Calculated properties

compound; system; theory; remark; Gibbs energy barrier at 25 °C (largest rise from the reactants or any minimum reached first) [kJ/mol]; log10 of the Eyring rate per bond in s⁻¹ (25 °C, 1 mol/L of etchant); log10 of the second-order Eyring rate constant per bond in L mol⁻¹ s⁻¹ (25 °C, dilute limit)
aqueous Si–N bond cleavage by OH⁻ at a SiH-NH corner site of the Si₄(NH)₆ cage model of silicon nitride (other corners H-terminated); 3 extra explicit H2O, [etchant] = 1 M, associative pathway; ωB97M-V/SMD//B3LYP-D4; "this method missed its lab check; ωB97M-V's Si-N barriers are far below those from measured etch rates"; 45.1; 4.9; 4.9